Computed values

| formula | space group | system | theory | remark | result |
|---|---|---|---|---|---|
| θ-Al2O3 | C2/m | Hf on Al's site next to Mg on Al's site, charge -1, spin 1/2, on the Al site with 6 O at a mean 1.93 Å and the Al site with 6 O at a mean 1.93 Å, about C1 symmetry, nucleus: O with 3 Al at 1.78 to 1.83 Å, 3.18 Å from the atom with the most spin | r2SCAN on HSE06 geometries | in a test radical the isotropic part was over 25% off the all-electron value | isotropic hyperfine parameter a for ¹⁷O -106 MHz; ¹⁷O dipolar hyperfine coupling T (A∥ = a_iso + 2T) -9.86 MHz |
| single-silanol-terminated (101) surface of α-cristobalite SiO2 with a hydroxyl density of 4.9 nm⁻² | - | etch step (*CH2)SiF(CH3)2 + HCl(g) → *CH3 + SiClF(CH3)2(g) (HCl breaking the last Si-C back bond), computational cell spanning 1.63 nm² in the surface plane | r2SCAN+rVV10 | charges from the smooth valence density | Bader charge of the reacting C atom at the transition state -1.25 e; Bader charge of the reacting Si atom at the transition state 2.83 e; Bader charge of the reacting Cl atom at the transition state -0.66 e; Bader charge of the reacting H atom at the transition state 0.24 e |
| Ta2AlC | P6_3/mmc | interstitial lithium atom | RPBE on r2SCAN geometries | not checked against measurements | E_sol(Li) vs. bulk Li 1.59 eV |
| surface reaction CN(ad) → C(ad) + N(ad) on Mo(321) with coadsorbed carbon at 9.0 atoms/nm² | - | 1.11 nm² of surface per periodic cell | r2SCAN+rVV10//rev-vdW-DF2 | the same calculation in rev-vdW-DF2 missed its lab check on clean surfaces' barriers; the surface itself rearranges; the search may have missed a lower arrangement of the layer; may include a further rebuilding of the surface | forward barrier E_a,fwd, referenced to the adsorbed reactant 1.56 eV; reverse activation energy relative to the separately adsorbed products 2.38 eV; coverage-induced shift of the transition-state energy from its clean-surface value, both relative to the gas phase 0.94 eV |
| aqueous conversion of [Cu(C2H3O2)3]²⁻ (T-shaped, singlet, ligand bound by 3 carboxyl O) to [Cu(C2H3O2)3(H2O)]²⁻ (tetrahedral, singlet, ligand bound by 3 carboxyl O) | - | balanced by liquid water; ligand, in any protonation state: acetate | ωB97M-V/SMD//B3LYP-D4 with 12 explicit outer waters and a learned potential's vibrations | not checked against measurements; unsure by about 10 kJ/mol | standard Gibbs free energy change at 25 °C 39.0 kJ mol⁻¹ |
| Si2CN4 | Aea2 | interstitial tantalum atom | hybrid DFT (HSE06) | a lower state may be missing; spin-orbit coupling matters here, and is left out; less sure for a partly filled d or f shell; the host's gap may be too narrow; this method missed its lab check | (3+/2+) CTL above the VBM 0.58 eV; (3+/2+) CTL below the CBM 5.20 eV; (2+/1+) CTL above the VBM 1.47 eV; (2+/1+) CTL below the CBM 4.31 eV |
| Si2=N• dangling bond near the Si3N4/polar Al0.25Ga0.75N interfaces | - | Si3N4/Al0.25Ga0.75N interface #2 (N-polar, (000-1)), 4.6 Å on the amorphous Si3N4 side | hybrid DFT (HSE06) | one site in one model; the defect moves or rebonds away from this site; this method missed its lab check | trap energy E_T − E_V for the +1/0 transition, with respect to the Al0.25Ga0.75N valence band 1.10 eV |
| AlN | - | platinum substituting for aluminum, +1 charge state, spin-1, near-C_3v symmetry | DD-PBE0 on HSE06 geometries | - | total spin population on the Al atoms 0.10 electrons; total spin population on the N atoms 1.00 electrons; total spin population on the Pt atoms 0.90 electrons |
| β-Si3N4(0001) (6.0 NH2/nm², 6.0 NH/nm²) | - | O atom (in C6H14O3V; bonded to V) of the adsorbed product of the step N-H* + VO(OiPr)3 → N-VO(OiPr)2* + iPrOH, surface coverage 0.67 nm⁻² | r2SCAN on r2SCAN+rVV10 geometries | the product may have lower forms | ground-state QTAIM charge of O -0.81 e |
| sinoite (Si2N2O) | - | nickel substituting for silicon, charge -2, spin 1, about C1 symmetry, nucleus: N with 2 Si at 1.64 to 1.65 Å and 1 Ni at 1.93 Å, 1.93 Å from the atom with the most spin | PBEsol on HSE06 geometries | the sign means little, as η is near 1 | ¹⁴N nuclear quadrupole coupling constant 0.80 MHz |
| Mo_Ti substitutional defect at the (113) twin boundary in C54-type TiSi2 | - | Γ = 1/0.72 atoms/nm², orthorhombic axes labelled so that a < b < c | RPBE | not checked against measurements | E_seg,min (from a substitutional site in bulk TiSi2, negative if bound) -0.05 eV |
| H interstitial in low-density amorphous InGaZnO4 (5.53 g/cm³) | - | sample #7, 168 atoms | HSE06 + transition-state theory with r2SCAN prefactors | a learned potential made the glass; the activation energy is too high, to judge by measurements | base-10 logarithm of the defect diffusivity in cm²/s at 100 °C, Fermi energy at the conduction band edge, with trapping at charge -1 -16.3; base-10 logarithm of the defect diffusivity in cm²/s at 200 °C, Fermi energy at the conduction band edge, with trapping at charge -1 -13.0; base-10 logarithm of the defect diffusivity in cm²/s at 300 °C, Fermi energy at the conduction band edge, with trapping at charge -1 -11.0; base-10 logarithm of the defect diffusivity in cm²/s at 400 °C, Fermi energy at the conduction band edge, with trapping at charge -1 -9.5 |